First-principles data

* amorphous SiO₂ film surface with an areal OH density of 4.1/nm², reaction O-H* + Ru(dmbd)(CO)3 → O-Ru(CO)3(dmbd·H)* (Ru(dmbd)(CO)3 = tricarbonyl(2,3-dimethylbutadiene)ruthenium) at a full inhibitor layer of acetic acid (bound by AcOH + OH* → C2H3O2* + H2O; 3.4 per nm²), 1.45 nm² periodic slab, gas held at 10 Pa: transition-state theory on optB88-vdW//r²SCAN+rVV10 (remark: not checked against measurements; one patch of a glass that a learned potential made; the slab has a lower form; with estimated vibrations) decadic logarithm of the rate coefficient in s⁻¹ for reaction out of the adsorbed state at 250 °C -11.7
* a-Si₃N₄ surface bearing 4.3 NH₂ groups and 4.3 NH groups per nm², reaction N-H* + MoCl5 → N-MoCl4* + HCl at a full inhibitor layer of octylphosphonic acid (bound by OctPO3H2 + NH2* → PC8H18O3* + NH3; 4.3 per nm²), less one molecule per cell,, 1.16 nm² periodic slab, gas held at 10 Pa: transition-state theory on rev-vdW-DF2//r²SCAN+rVV10 (remark: not checked against measurements; a higher saddle may lie on the way; from a constrained structure, not a true saddle; its edge-sharing tetrahedra may be unusually reactive; one patch of a glass that a learned potential made; the reference layer relaxed to a lower form; the slab has a lower form; with estimated vibrations) decadic logarithm of the rate coefficient in s⁻¹ for reaction out of the adsorbed state at 400 °C -15.3